DFT-r2SCAN gives YAgSe2 in #19 a peak electromechanical coupling k² of the shear thickness mode of 0.2 %, a largest thin-film piezoelectric coefficient e31,f of 0.12 C/m2 and a (e31,f²/ε)_max of 0.1 GPa. r2SCAN and HSE06 predicts that Na3Gd(CO3)3 in Ama2 has a peak electromechanical coupling k² of the shear thickness mode of 2.5 %, a largest thin-film piezoelectric coefficient e31,f of 0.28 C/m2 and a (e31,f²/ε)_max of 1.3 GPa. DFT-r2SCAN gives Mg2VO3(PO4) in #8 a peak electromechanical coupling k² of the shear thickness mode of 20.8 %, a largest thin-film piezoelectric coefficient e31,f of 1.73 C/m2 and a (e31,f²/ε)_max of 19.1 GPa. DFT-r2SCAN gives RbGeIO6 in P312 a peak electromechanical coupling k² of the shear thickness mode of 0.0 %, a largest thin-film piezoelectric coefficient e31,f of 0.03 C/m2 and a (e31,f²/ε)_max of 0.01 GPa. r2SCAN and HSE06 predicts that ZnMnGa4S8 in #5 has a peak electromechanical coupling k² of the shear thickness mode of 0.6 %, a largest thin-film piezoelectric coefficient e31,f of 0.16 C/m2 and a (e31,f²/ε)_max of 0.34 GPa. r2SCAN+rVV10 and r2SCAN predicts that Ba2BiAlS5 in #36 has a peak electromechanical coupling k² of the shear thickness mode of 1.2 %, a largest thin-film piezoelectric coefficient e31,f of 0.30 C/m2 and a (e31,f²/ε)_max of 0.66 GPa. r2SCAN+rVV10 and r2SCAN gives Bi2TeS2 in #160 a peak electromechanical coupling k² of the shear thickness mode of 3.0 %, a largest thin-film piezoelectric coefficient e31,f of 0.82 C/m2 and a (e31,f²/ε)_max of 0.9 GPa. r2SCAN+U and HSE06 gives Ni2FeTaO6 in #146 a peak electromechanical coupling k² of the shear thickness mode of 14.2 %, a largest thin-film piezoelectric coefficient e31,f of 1.66 C/m2 and a (e31,f²/ε)_max of 15.3 GPa. DFT-r2SCAN predicts that CdZnS2 in #8 has a peak electromechanical coupling k² of the shear thickness mode of 2.3 %, a largest thin-film piezoelectric coefficient e31,f of 0.27 C/m2 and a (e31,f²/ε)_max of 0.91 GPa. DFT-r2SCAN predicts that Sr4Bi6O19 in #197 has a peak electromechanical coupling k² of the shear thickness mode of 6.2 %, a largest thin-film piezoelectric coefficient e31,f of 0.59 C/m2 and a (e31,f²/ε)_max of 2.8 GPa. DFT-r2SCAN predicts that aluminum phosphate (AlPO4) in #4 has a peak electromechanical coupling k² of the shear thickness mode of 2.5 %, a largest thin-film piezoelectric coefficient e31,f of 0.17 C/m2 and a (e31,f²/ε)_max of 0.85 GPa. DFT-r2SCAN gives CaZrSi2O7 in C2 a peak electromechanical coupling k² of the shear thickness mode of 8.5 %, a largest thin-film piezoelectric coefficient e31,f of 1.16 C/m2 and a (e31,f²/ε)_max of 10.7 GPa.